Simulation summary

Q: What does DFT (r2SCAN) give for ScMgIr₂Ga₂ (P3̄m1)?
A: The ΔH_f is -0.68 eV/atom.

Task: estimate the DFT (r2SCAN) result for CsHg₃F₉ (P6/mmm).
Answer: reflectivity (450 nm) 6 %, reflectivity (550 nm) 19 %, reflectivity (633 nm) 28 % and reflectivity (650 nm) 29 %

Task: estimate the DFT (r2SCAN) result for Sc₂VRu₅B₂ (P4/mbm).
Answer: L* value 80, CIELAB a* -1, b* (CIELAB color) 1 and C* (CIELAB color) 1

Q: What does r2SCAN+rVV10 give for Rb2LiGdBr6 (Fm-3m)?
A: The magnetization is 0.25 T.

Q: What does DFT (r2SCAN) give for Y₂Zr₂O₅S₂ (I4/mmm)?
A: The energy spacing of the two uppermost valence bands is 0.00 eV.

Q: What does hybrid DFT (HSE06) give for Rb2AgFeF6 (Fm-3m)?
A: The theoretical band-gap energy is 3.47 eV.

Task: estimate the r2SCAN+rVV10 result for K2Li2NpTe4 (C2/m).
Answer: tellurium 5s band centre (filled states only, valence band top at zero) -9.78 eV, tellurium 5p occupation number per atom 4.8 and tellurium 5p band centre (filled states only, valence band top at zero) -1.33 eV

Q: What does DFT (r2SCAN) give for Y₂Ni₁₆Ga (R3m)?
A: The gallium 4p occupation number per atom is 2.6 and the occupied Ga 4p band center relative to the Fermi level is -4.50 eV.

Task: estimate the r2SCAN+rVV10 result for Li₂SrCaCl₆ (R3).
Answer: ab-plane effective electron mass 0.47 m_e and electron effective mass along c 0.49 m_e

Task: estimate the DFT (r2SCAN) result for SrCa₃Ru₄O₁₂ (Pm).
Answer: stiffness matrix element C44 83.4 GPa, stiffness matrix element C55 108 GPa, stiffness matrix element C66 67.7 GPa, stiffness matrix element C15 4.5 GPa, stiffness matrix element C25 0.8 GPa and stiffness matrix element C35 2.5 GPa

Q: What does DFT (r2SCAN) give for La₂Mg₄IrCu (Amm2)?
A: The shear modulus G is 24.2 GPa, the modulus of elasticity in tension is 63.7 GPa, the Poisson's ratio σ is 0.32, the density is 5.67 g/cm3, the bulk modulus (K) is 57.4 GPa and the elastic anisotropy (universal index) is 2.4.

Q: What does DFT (r2SCAN) give for Ba4CaZr5O15 (Cmmm)?
A: The ⟨V_Bader⟩(Ba) is 22.5 Å3, the ⟨V_Bader⟩(Ca) is 14.1 Å3, the ⟨V_Bader⟩(Zr) is 9.8 Å3 and the ⟨V_Bader⟩(O) is 14.2 Å3.

Q: What does r2SCAN shifted to the HSE06 gap give for K4Nb2Si8O23 (P-1)?
A: The refractive index (589 nm, 23° from c) is 1.62, the n (λ = 589 nm, E at 50° to b) is 1.63 and the 589 nm refractive index along an indicatrix axis inclined at 42° to a is 1.67.

Task: estimate the DFT (r2SCAN) result for Zr₃Co₈Ga (R3m).
Answer: stiffness matrix element C11 241 GPa, stiffness matrix element C12 134 GPa, stiffness matrix element C13 112 GPa, stiffness matrix element C33 258 GPa, stiffness matrix element C44 34.7 GPa and stiffness matrix element C14 -16.5 GPa

Q: What does r2SCAN+rVV10 give for Ba₂MnAs₂ (Ibam)?
A: The ⟨V_Bader⟩(Ba) is 29.6 Å3, the ⟨V_Bader⟩(Mn) is 14.2 Å3 and the ⟨V_Bader⟩(As) is 39.4 Å3.

Task: estimate the DFT (r2SCAN) result for Ti₂Ta₄C₃Sb₃ (C2/c).
Answer: antimony 5s occupation number per atom 1.6, occupied Sb 5s band center relative to the Fermi level -10.33 eV, antimony 5p occupation number per atom 3.5 and occupied Sb 5p band center relative to the Fermi level -3.99 eV

Q: What does DFT (r2SCAN) give for Co₃MnS₄ (P4̄3m)?
A: The (V_xx − V_yy)/V_zz at the S site is 0.00, the absolute value of the nuclear quadrupole coupling constant of sulfur is 2.37 MHz and the highest nuclear quadrupole resonance frequency of sulfur is 1.19 MHz.

Task: estimate the DFT (r2SCAN) result for LuMo₆Se₈ Chevrel phase.
Answer: resistivity–mean free path product along the worst axis 106 ×10⁻¹⁶ Ω m²

Q: What does r2SCAN+U give for NiSn2F6 (C2/c)?
A: The mean Bader charge on nickel atoms is 1.50 e, the mean Bader charge on tin atoms is 1.62 e and the mean Bader charge on fluorine atoms is -0.79 e.

Q: What does DFT (r2SCAN) give for BaNi₂In (Pmma)?
A: The indium 5p occupation number per atom is 2.6 and the occupied In 5p band center relative to the Fermi level is -2.12 eV.

Q: What does hybrid DFT (HSE06) give for SrBiIn₂O₆ (R3)?
A: The theoretical band-gap energy is 0.95 eV.

Q: What does DFT (r2SCAN) give for PdAs2 (Pa-3)?
A: The stiffness matrix element C11 is 254 GPa, the stiffness matrix element C12 is 56.9 GPa and the stiffness matrix element C44 is 49.3 GPa.

Q: What does DFT (r2SCAN) give for La₂In₃Si (Pmm2)?
A: The density is 6.54 g/cm3.

Task: estimate the r2SCAN shifted to the HSE06 gap result for Ta2Pd3S8 (Pbam).
Answer: theoretical absorption onset relative to the band gap 0.09 eV, direct absorption edge (α = 10 μm⁻¹) 1.92 eV, α at 589 nm (direct transitions only) 28 per μm and maximum theoretical PV efficiency for a 0.5-micrometer-thick absorber (direct absorption only) 27.7 %